Computed values

Within r2SCAN meta-GGA, Y3Ir7Si4 (space group C2/m) is found to have an average Bader volume per Y atom of 13.1 Å3, an average Bader volume per Ir atom of 20.6 Å3 and an average Bader volume per Si atom of 10.8 Å3.

SrAuZnGe2 (space group I-4m2) was studied in r2SCAN meta-GGA, where its average Bader volume per Sr atom equals 18.7 Å3, its average Bader volume per Au atom equals 24.9 Å3, its average Bader volume per Zn atom equals 16.0 Å3 and its average Bader volume per Ge atom equals 22.0 Å3.

C22H14O (space group P-1) was studied in r2SCAN+rVV10, where its average Bader volume per C atom equals 10.8 Å3, its average Bader volume per H atom equals 7.0 Å3 and its average Bader volume per O atom equals 14.3 Å3.

NaBeInF4 (space group P2_1/m) was studied in r2SCAN+rVV10, where its average Bader volume per Na atom equals 7.6 Å3, its average Bader volume per Be atom equals 1.3 Å3, its average Bader volume per In atom equals 30.0 Å3 and its average Bader volume per F atom equals 15.2 Å3.

La4SnSe2S (space group Imma) was studied in r2SCAN+rVV10, where its average Bader volume per La atom equals 23.9 Å3, its average Bader volume per Sn atom equals 41.1 Å3, its average Bader volume per Se atom equals 33.9 Å3 and its average Bader volume per S atom equals 30.6 Å3.

In2Se3 (indium sesquiselenide) (space group I4_1md) was studied in r2SCAN+rVV10, where its average Bader volume per In atom equals 21.0 Å3 and its average Bader volume per Se atom equals 39.8 Å3.

RbTlMoS4 (space group Cmcm) was studied in r2SCAN+rVV10, where its average Bader volume per Rb atom equals 28.5 Å3, its average Bader volume per Tl atom equals 31.3 Å3, its average Bader volume per Mo atom equals 14.8 Å3 and its average Bader volume per S atom equals 34.6 Å3.

Within r2SCAN meta-GGA, LaBiO3 (space group C2/c) is found to have an average Bader volume per La atom of 20.0 Å3, an average Bader volume per Bi atom of 25.2 Å3 and an average Bader volume per O atom of 17.0 Å3.

Within r2SCAN+rVV10, Tl3CeBi3Se8 (space group R-3m) is found to have an average Bader volume per Tl atom of 31.0 Å3, an average Bader volume per Ce atom of 19.7 Å3, an average Bader volume per Bi atom of 23.9 Å3 and an average Bader volume per Se atom of 34.2 Å3.

CsZnNpTe3 (space group Cmcm) was studied in r2SCAN+rVV10, where its average Bader volume per Cs atom equals 39.4 Å3, its average Bader volume per Zn atom equals 16.9 Å3, its average Bader volume per Np atom equals 23.4 Å3 and its average Bader volume per Te atom equals 47.4 Å3.

Within r2SCAN+U, K2Fe(SO4)F3 (space group Pbcn) is found to have an average Bader volume per K atom of 20.2 Å3, an average Bader volume per Fe atom of 7.3 Å3, an average Bader volume per S atom of 3.5 Å3, an average Bader volume per O atom of 16.7 Å3 and an average Bader volume per F atom of 15.5 Å3.

Zr3Rh2Cu (space group P4/mmm) was studied in r2SCAN meta-GGA, where its average Bader volume per Zr atom equals 14.2 Å3, its average Bader volume per Rh atom equals 22.0 Å3 and its average Bader volume per Cu atom equals 18.6 Å3.

Within r2SCAN+U, CrVO3 (space group P1) is found to have an average Bader volume per Cr atom of 7.7 Å3, an average Bader volume per V atom of 7.8 Å3 and an average Bader volume per O atom of 11.4 Å3.

NbCoIrZn (space group F-43m) was studied in r2SCAN meta-GGA, where its average Bader volume per Nb atom equals 12.5 Å3, its average Bader volume per Co atom equals 12.5 Å3, its average Bader volume per Ir atom equals 20.5 Å3 and its average Bader volume per Zn atom equals 11.2 Å3.

C5H8Cl3MnNO (space group P2_1/c) was studied in r2SCAN+rVV10, where its average Bader volume per N atom equals 13.5 Å3, its average Bader volume per H atom equals 4.6 Å3, its average Bader volume per Mn atom equals 10.9 Å3, its average Bader volume per C atom equals 11.0 Å3, its average Bader volume per O atom equals 17.6 Å3 and its average Bader volume per Cl atom equals 30.5 Å3.

Within r2SCAN meta-GGA, Zr2Ta (space group Cm) is found to have an average Bader volume per Zr atom of 19.5 Å3 and an average Bader volume per Ta atom of 25.3 Å3.